r2SCAN gives Au$_3$PS$_4$ (P$\bar{4}$3m) a near-Fermi-level density of states (DOS, window half-width ≈ 0.2 eV) of 0.090 states/eV per atom.